First-principles data

| crystal | space group | case | method | remark | density of states within about 0.4 eV of the Fermi energy [states/eV per atom] |
|---|---|---|---|---|---|
| orthorhombic InCuO | Cmme | at 2.5 GPa | r2SCAN | doubtful: the average over energy may be far from the value at the Fermi level itself, and can even change the other way | 0.199 |
| Sc3PTe2 | C2/c | - | r2SCAN | - | 0.511 |